{"compound": "AgZn2AlS4", "space_group": "No. 121", "system": "(101) surface", "method": "r2SCAN", "E_surf [J/m2]": 0.57}